{"formula": "a-In-Ga-O (cation ratio In:Ga = 1:1)", "case": "Ga atom (neighbours O at 1.86, 1.87 and 1.90 Å; H at 1.61 Å; nearest metal Ga at 3.18 Å; 1.61 Å from the defect) at an O vacancy holding one H (charge +1; as H on metal; the missing O was bonded to 3 In and 1 Ga; nearest metals Ga at 1.9 Å, In at 2.3 Å, In at 2.6 Å, In at 2.7 Å and Ga at 3.6 Å)", "xc": "r2SCAN ΔSCF", "remark": "not checked against measurements; a learned potential made the glass; without the cell's charged background, about 0.2 eV higher per unit of positive charge", "Ga 2p XPS binding energy shift vs. the mean over Ga atoms in the defect-free film [eV]": 0.82}
{"formula": "free-standing rutile (P42/mnm) GeO2(110) slab with 4 cation layers", "case": "2×1 supercell, 2 HCl adsorbed on each surface per 36 Å² cell", "xc": "r2SCAN+rVV10", "remark": "not checked against measurements", "mean Bader charge of the cations in cation layer 1, counted inward from the surface and averaged over the two faces [e]": 2.53, "mean Bader charge of the cations in cation layer 2, counted inward from the surface and averaged over the two faces [e]": 2.59}
{"formula": "Al2O3/GaN(0001)", "case": "N atom (bonded to 3 Ga at 1.84 Å; 2.1 Å from the defect's centre; 6.1 Å into the GaN from the interface at the N face (000-1) of GaN) at a Ga vacancy (charge -3; 6.1 Å into the GaN from the interface at the Ga face (0001) of GaN) in a stack", "xc": "PBEsol ΔSCF on HSE06 geometries", "remark": "atoms' shifts narrowly missed their lab check; one small model of the interface; the glass has partly ordered", "N 1s CLS vs. the mean BE in the defect-free GaN interior [eV]": -2.41, "initial-state term of the N 1s XPS chemical shift, measured from the mean peak position within the GaN layer of the defect-free model [eV]": -2.47, "final-state shift ΔE_fin(N 1s) relative to the defect-free GaN interior mean [eV]": 0.06}
{"formula": "amorphous Ga2O3", "case": "Ga atom (bonded to 4 O at 1.84 to 1.87 Å), pristine structure from quench run 7", "xc": "HSE06 on r2SCAN geometries", "remark": "such values missed their lab check; a learned potential made the glass", "⁷¹Ga quadrupole coupling constant (C_Q) [MHz]": -11.4}
{"formula": "F on O's site in amorphous In-Zn oxide (In:Zn = 5:1)", "case": "at an O site originally bonded to Zn at 2.07 Å, In at 2.16 Å, In at 2.19 Å, In at 2.33 Å", "xc": "HSE06 (relaxed in HSE06)", "remark": "a learned potential made the glass; not checked against measurements; one site in one model; includes a lasting rearrangement of the glass", "Fermi level, counted upwards from the conduction band minimum, at which the ion takes two electrons and parts into a neutral O vacancy and a distant ion (charge +1) [eV]": 1.35}
{"formula": "GaAl7N8", "sg": "Cm", "case": "Pb on Ga's site, an ordered alloy", "xc": "r2SCAN with HSE06 band edges", "remark": "this method missed its lab check on levels", "ZPL position for hole capture by a center of charge 0 [eV]": 3.42, "relaxation energy E_rel (hole capture, initial charge 0) [eV]": 0.80, "average phonon energy ⟨ħω⟩ for hole trapping at a defect of charge 0 [meV]": 74, "lower-bound estimate of the Huang–Rhys parameter S for hole trapping in charge state 0": 10.9, "classical activation barrier to radiationless hole capture at a centre of charge 0 [eV]": 2.15, "emission linewidth at 300 K for hole capture by the 0 charge state [eV]": 0.60}
{"formula": "splitting of surface-bound RhCl into adsorbed rhodium and chlorine atoms on Rh(100)", "xc": "r2SCAN+rVV10//rev-vdW-DF2", "remark": "this method puts whole depositions too far uphill", "ΔE_rxn (species adsorbed separately) [eV]": -0.38}
{"formula": "protolytic ligand substitution of AlH(CH3)2(g) with CH3C(O)OH(g) that produces Al(CH3C(O)O)(CH3)2(g) and releases H2(g)", "xc": "transition-state theory with Eckart tunneling on CCSD(T)//ωB97X-D3(BJ)", "remark": "the same calculation in ωB97M-V missed its lab check on rates; in ωB97M-V at 300 °C it's limited by collisions, so only an upper bound; overstated, as the saddle lies below the reactants", "log₁₀ of the rate coefficient in cm³ molecule⁻¹ s⁻¹ at 100 °C in the high-pressure limit": -9.4, "log₁₀ of the rate coefficient in cm³ molecule⁻¹ s⁻¹ at 200 °C in the high-pressure limit": -9.3, "log₁₀ of the rate coefficient in cm³ molecule⁻¹ s⁻¹ at 300 °C in the high-pressure limit": -9.3, "log₁₀ of the rate coefficient in cm³ molecule⁻¹ s⁻¹ at 400 °C in the high-pressure limit": -9.3}
{"formula": "a-In-Ga-O (cation ratio In:Ga = 1:5)", "case": "Ga atom (neighbours O at 1.83, 1.97, 1.99, 2.00, 2.08 and 2.26 Å; nearest metal Ga at 2.83 Å; 2.69 Å from the defect) at interstitial H (charge +1; as a hydroxyl; nearest metals Ga at 2.4 Å, Ga at 2.6 Å, Ga at 2.7 Å, In at 2.8 Å and In at 2.9 Å)", "xc": "LAK on r2SCAN geometries", "remark": "such values missed their lab check; a learned potential made the glass", "⁷¹Ga quadrupole coupling constant (C_Q) [MHz]": 27.6, "EFG asymmetry parameter η": 0.74}
{"formula": "bare Al(111)", "case": "ordered monolayer of the phosphonic acid C12H27O3P (R-PO(OH)2 → RPO3H* + ½ H2, R = dodecyl), 4.15 molecules per nm², 2 per cell", "xc": "r2SCAN+rVV10 on rev-vdW-DF2 geometries", "remark": "not checked against measurements", "work function Φ of the uncoated substrate [eV]": 4.15}
{"formula": "Ti5Si3", "sg": "P63/mcm, no. 193", "case": "Ge at the Si position", "xc": "PBEsol on r2SCAN geometries", "remark": "not checked against measurements", "dissolution energy of Ge with elemental bulk Ge and Si as reference states [eV]": 0.17}
{"formula": "Ti2CN", "sg": "I41/amd, no. 141", "case": "vacancy-mediated In diffusion, ordered alloy, substitutional on the Ti site, paired with a Ti vacancy", "xc": "RPBE on r2SCAN geometries", "remark": "the same calculation in r2SCAN missed its lab check; diffusion in real samples may be far faster", "Q with thermal equilibrium vacancies (relative to bulk Ti) [eV]": 9.01}
{"formula": "(2×1)-reconstructed Ge(100) surface with each dimer capped by one SH and one H and all SH on the same side of the row", "case": "band of the symmetric Si-C stretch of CH3 bonded to Si (one mode per cell) at the reacting site after the step S-H* + SiMe3(NMe2) → S-SiMe3* + HNMe2, cell area 1.3 nm²", "xc": "r2SCAN+rVV10", "remark": "the product may have lower forms", "average length of the stretching bonds [Å]": 1.865, "Cartesian interatomic force constant along the bond [eV/Å²]": 14.7}
{"formula": "amorphous Ga-Zn oxide (Ga:Zn = 1:5)", "case": "O atom (bonded to 1 Ga and 3 Zn; 3.69 Å from the defect) at an O vacancy holding two H (charge +2; as one H on metal and a hydroxyl; the missing O was bonded to 1 Ga and 3 Zn; nearest metals Ga at 1.7 Å, Zn at 2.1 Å, Zn at 2.1 Å, Zn at 2.3 Å and Zn at 3.4 Å)", "xc": "DFT (r2SCAN)", "remark": "such values missed their lab check; a learned potential made the glass", "electric quadrupole coupling constant C_Q of the O-17 nucleus [MHz]": 2.35, "EFG asymmetry parameter η": 0.73}
{"formula": "product-side complex on the gas-phase ligand-exchange pathway from MoF6 + In(CH3)3 to Mo(CH3)F5 + In(CH3)2F", "case": "spin multiplicity 1", "xc": "ωB97X-D3(BJ)", "length of the Mo–F bond that is cleaved in the reaction [Å]": 2.05, "Mayer bond order of the Mo–F bond broken in the reaction": 0.53, "length of the In–C bond that is cleaved in the reaction [Å]": 4.57, "Mayer bond order of the In–C bond broken in the reaction": 0.00, "separation of the molybdenum and carbon atoms between which the reaction forms a bond [Å]": 2.13, "Mo–C Mayer BO (bond made in the reaction)": 1.10}
{"formula": "diamond cubic Si", "case": "pair made of a substitutional Au atom and a substitutional Sn atom, most stable geometry for each charge state", "xc": "hybrid DFT (HSE06)", "remark": "the spin is unsure", "lowest eigenvalue of the elastic dipole tensor in charge state 0 (positive for lattice expansion) [eV]": -0.4, "second-largest principal component of the elastic dipole tensor for charge state 0 (positive if the defect expands the lattice) [eV]": 8.8, "maximum eigenvalue of the elastic dipole tensor Pij for q = 0 (positive = expansive) [eV]": 16.9}